Simulation summary

Crystal  Symmetry  Case  expt.  Functional  Remark  Energy of formation [eV per atom]
Sc₂AlBiO₆ (scandium aluminum bismuth oxide)  #146  -  -  GGA-PBE  -  -2.70
BaCrSb₂ (barium chromium antimonide)  #139  -  -  r²SCAN  doubtful: it includes the strain energy of another functional's geometry  -0.62
Al₅P₃Sb₂  #160  -  -  PET-MAD-S 1.6+D3(BJ) (machine-learned potential)  -  -0.44
Pb₂CGe  #160  -  -  GGA-PBE  -  0.99
MgHfTa₂O₈ (magnesium hafnium tantalum oxide)  #5  -  -  GGA-PBE  -  -2.98
Si2CGe  P3m1  -  -  GGA-PBEsol  -  0.35
Pt-Cu-Al compound PtCuAl₂  #10  -  -  GGA-PBEsol  -  -0.49
NbVO₄ (niobium vanadium oxide)  #65  -  -  GGA-PBE  -  -2.51
ZrCoNiSi₂ (zirconium cobalt nickel silicide)  #119  -  -  SevenNet-0 (machine-learned potential)  -  -0.82
AuAgZn2  Fm-3m  -  -  revPBE  -  -0.18
Co₃PdGe₂Si₂  #6  -  -  SevenNet-0 (machine-learned potential)  -  -0.42
Lu-Au-In compound Lu₆AuIn  #200  -  -  LAK  doubtful: it includes the strain energy of another functional's geometry  -0.21
AgLiTa2O6  Cmmm  -  -  r²SCAN  -  -2.55
VMo₂WSO₇  #8  -  -  r²SCAN+rVV10  doubtful: it includes the strain energy of another functional's geometry  -1.96
TaNbC₂ (tantalum niobium carbide)  #227  -  -  r²SCAN  doubtful: it includes the strain energy of another functional's geometry  -0.71
La4C2N5  C2/m  -  -  PET-OMat-S (machine-learned potential)  -  -1.10
Ga₄PAs₂Sb  #38  -  -  PET-OMat-S (machine-learned potential)  -  -0.26
TiTaVSi6  P2  -  -  r²SCAN  -  -0.47
GeSnO₂  #99  -  -  LDA  -  -1.31
Ba₂TiPbO₆ (barium titanium lead oxide)  #123  -  -  GGA-PBEsol  -  -2.43
Sn₂SSe₃  #164  P3̄m1 ordering, 25% unlike pairs  -  LDA  -  -0.35
gamma′-AlNi₃  #221  -  formation enthalpy -36.6 kcal/mol (L1_2)  LDA  -  -0.47
PtPdNi2Si4  Pm  -  -  optB86b-vdW  doubtful: it includes the strain energy of another functional's geometry  -0.53
Cu₂InAlO₄ (copper indium aluminum oxide)  #164  -  -  GGA-PBE  doubtful: it includes the strain energy of another functional's geometry  -1.46